wurtzite CdO / DFT-r2SCAN / bulk over shear modulus: 6.53 / longitudinal sound speed: 4.28 km/s / transverse sound speed: 1.53 km/s / mean sound speed: 1.73 km/s / Debye temperature: 204 K / minimum lattice thermal conductivity: 0.64 W/(m K); vs lab value: CdO (cubic, Fm-3m): Debye temperature = 415 K
Cr1 Se6 V2 [C2/m] / r²SCAN+rVV10 (remark: metallic, and in good metals electrons carry most of the heat) / bulk over shear modulus: 1.90 / longitudinal sound speed: 3.39 km/s / transverse sound speed: 1.89 km/s / mean sound speed: 2.10 km/s / Debye temperature: 227 K / minimum lattice thermal conductivity: 0.53 W/(m K)